ordered BaTe0.5Se0.5 (R-3m) / HSE06 / calculated Eg 2.4 eV
Ba2CaWN4 (Pbca) / r²SCAN / distance to the convex hull 0.0 meV/atom / atomization energy per atom 5.37 eV atom⁻¹ / calculated density 5.93 g/cm3 / SOC-corrected formation energy -1.206 eV atom⁻¹
Pb3Sb2Te2S4 (R-3m) / r²SCAN+rVV10 / distance to the convex hull 9 meV/atom / atomization energy per atom 3.38 eV atom⁻¹ / calculated density 6.75 g/cm3 / SOC-corrected formation energy -0.380 eV atom⁻¹
BaAgCmTe3 (Cmcm) / r²SCAN+rVV10 / first-neighbor distance r(Ag–Te) 2.79 Å / shortest Cm–Te bond length 3.12 Å / first-neighbor distance r(Ba–Te) 3.46 Å
BaIr (R-3m) / r²SCAN+rVV10 / calculated density 7.70 g/cm3
PbF4 (I4/mmm) / HSE06 / calculated Eg 3.8 eV
CeAuGe (P63mc) / r²SCAN / mean Bader basin volume V_Bader of Ce 21.1 Å³ / mean Bader basin volume V_Bader of Au 26.0 Å³ / mean Bader basin volume V_Bader of Ge 22.5 Å³
CrTeSe (P21/m) / r²SCAN+rVV10 / enthalpy of formation -0.5 eV atom⁻¹
CoPt2Zn (P4/mmm) / r²SCAN / magnetic moment on the cobalt atom 2.23 Bohr magnetons / magnetic moment on the platinum atom 0.20 Bohr magnetons
Sc2CuAuSn2 (Pm) / r²SCAN / bulk resistivity times mean free path along the axis where the product is largest 206 ×10⁻¹⁶ Ω m²
K3Ir(CN)6 (Pbcn) / HSE06 / calculated minimum vertical gap between the valence and conduction bands 7.01 eV / calculated E_gap with SO coupling 6.73 eV / calculated lowest direct bandgap including spin-orbit interaction 6.73 eV
Sr2Cu2Ga3 (C2/m) / r²SCAN / ε2 at 3 eV excluding the intraband (Drude) term 10 / ε2 at 5 eV excluding the intraband (Drude) term 5.3
C5H6CoO4 (P2/c) / r²SCAN+rVV10 shifted to the HSE06 gap / static refractive index n(0) 1.61 / high-frequency dielectric constant 2.58 / index of refraction n for 589 nm light 1.62 / long-wavelength birefringence 0.091 / Δn at 589 nm 0.096 / Abbe value 61
YSc8 (I4/mmm) / r²SCAN / dip position in the reflection spectrum 420 nm / R at the reflectance dip 39 %
Y6ScIn2 (C2/m) / r²SCAN / bulk resistivity times mean free path along the axis where the product is largest 83.3 ×10⁻¹⁶ Ω m²
C4H11BBrF4N (P21/m) / r²SCAN+rVV10 / mean Bader basin volume V_Bader of C 8.9 Å³ / mean Bader basin volume V_Bader of H 5.4 Å³ / mean Bader basin volume V_Bader of B 1.0 Å³ / mean Bader basin volume V_Bader of N 7.3 Å³ / mean Bader basin volume V_Bader of Br 32.4 Å³ / mean Bader basin volume V_Bader of F 15.3 Å³